DFT results

| formula | space group | system | theory | remark | near-Fermi-level density of states (DOS, window half-width ≈ 0.4 eV) [states/eV per atom] |
|---|---|---|---|---|---|
| rhombohedral AlZnCuCa | R3m | neutral vacancy on the Zn sublattice, cell size N_atoms = 32 | PBEsol | - | 0.432 |
| La6GeAs3S2 | P-1 | Si substituting for As (site 2 of 2), 1 in 9 | r2SCAN | - | 0.245 |
| orthorhombic Ni₂La₂GeP | Amm2 | - | vdW-DF | - | 0.696 |
| Ca2PdAu | P4/mmm | neutral H interstitial, 32-atom cell | HSE06 | - | 0.389 |
| trigonal TiWSi₃C₅ | P3m1 | B incorporated on the C sublattice (next to 1 Si and 3 Ti), 1/20 substitution | GAM | doubtful: the cells may differ in a second way, such as a distortion that only some of them made, so their differences needn't come from the stated change | 0.228 |
| SrCuGe | P4/nmm | neutral Cu vacancy, 24-atom cell | r2SCAN+SOC | - | 0.539 |
| cubic Ga₂Sc₆N | Fm3̄m | - | LDA | - | 0.864 |
| cubic V | Im3̄m | Co at a substitutional site, doped with 12.5% cobalt | LDA | - | 1.260 |